First-principles data

r2SCAN+rVV10 run on isolated Zr atom adsorbed at the B-type ledge of Ir(111) (triangular microfacet geometry) (remark: this method missed its lab check on barriers) finished: hopping activation energy along the base of the step = 0.570 eV
DFT (PBEsol) run on lone In adatom at a square-microfaceted A step on Zn(0001) (remark: the same calculation in r2SCAN+rVV10 missed its lab check on barriers) finished: hopping activation energy along the base of the step = 0.072 eV, interlayer hopping barrier Ea, upper step edge → lower terrace = 0.153 eV, step-descent barrier by exchange, from the upper step edge = 0.144 eV